Simulation summary

Na4CeIn3S8 (R-3m) was studied in r2SCAN, where its EFG Vzz (In) equals -1.71 ×10²¹ V/m², its ηQ(In) equals 0.21, its In quadrupolar coupling magnitude equals 31.9 MHz and its highest NQR transition frequency for In equals 5.30 MHz.